Calculated properties

According to r²SCAN ΔSCF on r²SCAN+rVV10 geometries, a surface N atom (bonded to 2 Si, and to Al of the adsorbate; level with the adsorbate-free surface's top heavy atom; one of 2 alike) beside reacted AlCl3 (split into AlCl (on N) and 2 × Cl (on Si)) on clean β-Si3N4(10-10) surface (coverage 0.76 per nm²) (remark: its lab check passed, but had no case like this; other products may be lower) has a N 1s core ionization energy (relative to the vacuum level of the surface with no adsorbate, calibrated using one experimental peak) of 402.63 eV, a ΔBE(N 1s) vs. the substrate peak of -0.89 eV, an initial-state N 1s chemical shift referenced to the substrate signal of -0.99 eV and a final-state contribution to the N 1s core-level shift relative to the substrate peak of 0.10 eV.
According to HSE06 ΔSCF on r²SCAN+rVV10 geometries, a surface N atom (bonded to 3 H and Hf; donating an H bond to O; 0.9 Å above the adsorbate-free surface's top heavy atom) beside reacted HCOOH (split into CHO2 (on Hf) and H (on N)) on amino-functionalized (001) facet of monoclinic-phase HfO2, carrying 3.8 NH2 bridges and 3.8 OH bridges per nm² (coverage 0.95 per nm²) (remark: its lab check passed, but had no case like this; the surface is metastable, as it has a lower form; other products may be lower) has a N 1s core ionization energy (relative to the vacuum level of the surface with no adsorbate, calibrated using one experimental peak) of 405.26 eV.